Calculated properties

Calculations on MoRu3 (Pm-3m, #221) with PBE yield an elastic constant C44 of 219.6 GPa, a Poisson's ratio (Hill average) of 0.273, a longitudinal speed of sound in a polycrystal of 6.669 km/s, a transverse speed of sound in a polycrystal of 3.728 km/s and an elastic Debye temperature of 508.6 K.
Calculations on CaCd2ZnO4 (P3m1) with PET-OMat-S (machine-learned potential) yield an elastic constant C44 of 18.61 GPa, a Poisson's ratio (Hill average) of 0.397, a longitudinal speed of sound in a polycrystal of 4.811 km/s, a transverse speed of sound in a polycrystal of 1.990 km/s and an elastic Debye temperature of 265.3 K.
With SevenNet-l3i5 (machine-learned potential), we obtain for SSn2Te (P4/mmm, #123) (at the lattice parameters of Pb2TeS) an elastic constant C44 of 12.56 GPa, a Poisson's ratio (Hill average) of 0.226, a longitudinal speed of sound in a polycrystal of 3.160 km/s, a transverse speed of sound in a polycrystal of 1.879 km/s and an elastic Debye temperature of 196.1 K.
Calculations on CdGa2O6Zn2 (R3m, #160) with SevenNet-0 (machine-learned potential) yield an elastic constant C44 of 30.85 GPa.
With PBEsol, we obtain for PbSi5Sn2 (P-42m, #111) (at the lattice parameters of Sn2GeSi5) an elastic constant C44 of 48.26 GPa, a Poisson's ratio (Hill average) of 0.317, a longitudinal speed of sound in a polycrystal of 5.233 km/s, a transverse speed of sound in a polycrystal of 2.707 km/s and an elastic Debye temperature of 314.5 K.
Calculations on MgScSe2I (I-4m2) with LDA yield an elastic constant C44 of -32.81 GPa.
Calculations on Cd7MgSe8 (P3m1, #156) with PET-OMat-S (machine-learned potential) yield an elastic constant C44 of 14.09 GPa, a Poisson's ratio (Hill average) of 0.344, a longitudinal speed of sound in a polycrystal of 3.617 km/s, a transverse speed of sound in a polycrystal of 1.765 km/s and an elastic Debye temperature of 191.0 K.
Calculations on HfIr3 (Pm-3m) with optB88-vdW yield an elastic constant C44 of 201.7 GPa, a Poisson's ratio (Hill average) of 0.271, a longitudinal speed of sound in a polycrystal of 4.918 km/s, a transverse speed of sound in a polycrystal of 2.758 km/s and an elastic Debye temperature of 365.3 K.
Calculations on La2NiVO6 (P4/mmm) with PET-OMat-S (machine-learned potential) yield an elastic constant C44 of 14.85 GPa and a Poisson's ratio (Hill average) of 0.376.
Calculations on B2 GaRu (Pm-3m, #221) with PBEsol yield an elastic constant C44 of 124.1 GPa, a Poisson's ratio (Hill average) of 0.306, a longitudinal speed of sound in a polycrystal of 5.900 km/s, a transverse speed of sound in a polycrystal of 3.119 km/s and an elastic Debye temperature of 436.9 K.
With PBEsol, we obtain for As3B2Ga (P3m1, #156) (at the lattice parameters of AlB2As3) an elastic constant C44 of 61.71 GPa, a Poisson's ratio (Hill average) of 0.215, a longitudinal speed of sound in a polycrystal of 6.053 km/s, a transverse speed of sound in a polycrystal of 3.647 km/s and an elastic Debye temperature of 471.5 K.
With PET-OMat-S (machine-learned potential), we obtain for SSeSnZn (P4/mmm, #123) an elastic constant C44 of 20.48 GPa, a Poisson's ratio (Hill average) of 0.278, a longitudinal speed of sound in a polycrystal of 4.082 km/s, a transverse speed of sound in a polycrystal of 2.263 km/s and an elastic Debye temperature of 267.1 K.